Formula	Case	Method	Remark	Result
bare (100) face of TiN	full inhibitor layer of 1,3-diisopropylimidazol-2-ylidene (bound by IiPr → C9H15N2* + ½ H2), 1.78 nm² cell, 1.7 molecules per nm²	r2SCAN+rVV10	its electronic state is in doubt	work function 2.09 eV
clean ruthenium (0001) surface	bis(ethylcyclopentadienyl)ruthenium adsorbed on a full inhibitor layer of (3-aminopropyl)triethoxysilane (bound by APTES → SiC9H22NO3* + ½ H2; 1.3 per nm²), less one molecule per cell,, 1.57 nm² cell	transition-state theory on rev-vdW-DF2//r2SCAN+rVV10	not checked against measurements; with estimated vibrations	Arrhenius activation energy of molecular desorption (250 °C) 1.67 eV; log10 of the rate constant of molecular desorption in s⁻¹ (150 °C) -1.4; log10 of the rate constant of molecular desorption in s⁻¹ (250 °C) 2.4; log10 of the rate constant of molecular desorption in s⁻¹ (350 °C) 5.0
clean amorphous HfO2	reaction Ru(tmm)(CO)3 → Ru(tmm)(CO)2* + CO (Ru(tmm)(CO)3 = tricarbonyl(trimethylenemethane)ruthenium) at a full inhibitor layer of aniline (bound by aniline → C6H6N* + H*; 1.7 per nm²), 1.19 nm² cell	HSE06-D3(BJ)//r2SCAN+rVV10	not checked against measurements; an unconfirmed saddle; one patch of a glass that a learned potential made	transition-state energy (relative to the separated reactants) 1.13 eV; activation barrier (from the adsorbed state) 2.03 eV; shift of the transition-state energy by the inhibitor (inhibited less uninhibited surface, each at its best site) 0.90 eV
clean tungsten (110) surface	reaction [C6H5N]H* + Mo(NMe2)4 → [C6H5N]Mo(NMe2)3* + HNMe2 (Mo(NMe2)4 = tetrakis(dimethylamido)molybdenum) at a full inhibitor layer of aniline (bound by aniline → C6H6N* + ½ H2; 2.7 per nm²), less one molecule per cell,, 1.48 nm² cell, gas at 10 Pa	transition-state theory on optB88-vdW//r2SCAN+rVV10	not checked against measurements; its electronic state is in doubt; with estimated vibrations	log10 of the rate constant of the reaction from the adsorbed state in s⁻¹ (250 °C) -0.8
clean copper (100) surface	reaction Ru(tmm)(CO)3 → Ru(tmm)(CO)2* + CO* (Ru(tmm)(CO)3 = tricarbonyl(trimethylenemethane)ruthenium) at a full inhibitor layer of (dimethylamino)trimethylsilane (bound by SiMe3(NMe2) → SiC5H14N* + ½ H2; 2.0 per nm²), 1.01 nm² cell	r2SCAN+rVV10	not checked against measurements	transition-state energy (relative to the separated reactants) 1.22 eV; activation barrier (from the adsorbed state) 1.80 eV; shift of the transition-state energy by the inhibitor (inhibited less uninhibited surface, each at its best site) 2.46 eV; reaction energy (from the separated reactants to the adsorbed products) 0.44 eV
a-Si3N4 surface bearing 4.3 NH2 groups and 4.3 NH groups per nm²	reaction N-H* + Ru(EtCp)2 → N-Ru(EtCp)* + EtCpH (Ru(EtCp)2 = bis(ethylcyclopentadienyl)ruthenium) at a full inhibitor layer of octylphosphonic acid (bound by OctPO3H2 + NH2* → PC8H18O3* + NH3; 4.3 per nm²), 1.16 nm² cell	rev-vdW-DF2//r2SCAN+rVV10	not checked against measurements; from a constrained structure, not a true saddle; its edge-sharing tetrahedra may be unusually reactive; one patch of a glass that a learned potential made; other bonds change too; the slab has a lower form	transition-state energy (relative to the separated reactants) 8.02 eV; activation barrier (from the adsorbed state) 8.55 eV; shift of the transition-state energy by the inhibitor (inhibited less uninhibited surface, each at its best site) 6.40 eV
OCH3-terminated α-cristobalite SiO2(101) (4.9 OCH3/nm²)	reaction MoOCl4 → MoOCl4* (with its Mo=O added across a bond of the surface's Si, which opens), 1.63 nm² cell	ωB97M-V//r2SCAN+rVV10	r2SCAN+rVV10 missed its lab check on barriers	activation barrier (from the adsorbed state) 3.35 eV; transition-state energy (relative to the separated reactants) 2.54 eV
Si(100)-(2×1), with one H on each dimer atom, carrying the product of Si-H* + MoO2Cl2 → Si-MoO2Cl* + HCl (with one of its O inserted into a bond of the surface)	reaction MoOCl(μ-O)* + H2 → MoHO(μ-O)* + HCl, 1.18 nm² cell	optB88-vdW//r2SCAN+rVV10	not checked against measurements; a barrierless path may exist; a lower path may exist; a spin crossing wasn't calculated; the precursor's own reaction is doubtful	activation barrier (from the adsorbed state) 1.40 eV
bare Mo(110)	MoO2Cl2 adsorbed on a full inhibitor layer of pyridine (bound by pyridine → C5H4N* + ½ H2; 4.6 per nm²), 1.54 nm² cell	optB88-vdW//r2SCAN+rVV10	not checked against measurements; it binds more strongly between the inhibitors; the adsorbed precursor is ionized, so this holds only at about one per cell	molecular adsorption energy (negative if bound) -1.26 eV
amorphous MoO3 with 4.1 OH per nm² (a model of molybdenum's native oxide), carrying the product of O-H* + Mo(NMe2)4 → O-Mo(NMe2)3* + HNMe2	H2 adsorbed, 1.46 nm² cell	rev-vdW-DF2//r2SCAN+rVV10	not checked against measurements; includes a rearrangement of the surface; its electronic state is in doubt; one patch of a glass that a learned potential made; the precursor's own reaction is doubtful	molecular adsorption energy (negative if bound) -0.15 eV